{"compound": "monoclinic Ge2 Lu1 O7 Sc1", "space_group": "C2", "system": "on the lattice of LaScGe2O7", "method": "HSE06+BSE", "BSE refractive index at 589 nm": 1.978}